- Pt7Ag2 (space group P-31m), Ni substituting for Pt (next to 6 Ag and 6 Pt), 1 in 21: PBEsol (remark: doubtful) cell spin magnetic moment 0.932 Bohr magnetons, maximum atom-resolved spin moment 0.603 Bohr magnetons
- ScFeCo₂C (space group P4/mmm), point defect v_Co×, calculated in a cell of 30 atoms: r2SCAN (remark: doubtful) near-Fermi-level density of states (DOS, window half-width ≈ 0.4 eV) 0.548 states/eV per atom, spin polarisation near the Fermi level -7.75 %, cell spin magnetic moment 12.36 Bohr magnetons, maximum atom-resolved spin moment 1.861 Bohr magnetons
- AgCuAlGaSe₄ (space group Pm): revTPSS average volume per atom 23 Å³/atom
- Sc₆InS₄ (space group P2₁/m), point defect v_Sc× (3-fold site), 44-atom cell, μ_i = μ_i(pure element): BEEF-vdW (remark: doubtful: it includes the strain energy of another functional's geometry) formation energy 1.4 eV
- BaTa₂Se₅S (space group Cm): vdW-DF3-opt1 (remark: doubtful: it includes the strain energy of another functional's geometry) ΔH_mix relative to BaTa₂S₆ (C2/m) and BaTa₂Se₆ (C2/m) 3.999 meV/atom
- Ta3AlB8 (space group P6/mmm): MS0 near-Fermi-level density of states (DOS, window half-width ≈ 0.4 eV) 0.234 states/eV per atom
- LiBeAs(112̄0) surface (space group P6₃mc), film thickness 3.8 Å: rev-vdW-DF2 valence band maximum below the vacuum level 4.1 eV
- zeta-Nb₂O₅, substitutional vanadium impurity at the Nb site, sublattice concentration 1/8: optB86b-vdW theoretical largest gap near E_F 2.380 eV, theoretical HOMO-LUMO energy gap ΔE_HL 2.380 eV; vs experiment: Nb2O5 (phase not stated): band gap 3.4 eV (n-type)
- ZrPdHg₂ (space group P4/mmm): HSE06 near-Fermi-level density of states (DOS, window half-width ≈ 0.4 eV) 0.652 states/eV per atom
- tetragonal GeO₂, point defect Se_Ge, 25% Se doping: HISS theoretical largest gap near E_F 3.436 eV, theoretical HOMO-LUMO energy gap ΔE_HL 3.436 eV; vs experiment: undoped GeO2 (rutile, P42/mnm): band gap 4.68 eV
- Sc3SeS2 (space group Immm), neutral Sc vacancy (site 2 of 2), 30-atom cell, from the pure elements: PBEsol formation energy 1.1 eV
- LaAu₂AgAl₂(112̄0) surface (space group P3̄m1), film thickness 11.0 Å: PBEsol surface formation energy 1.2 J/m²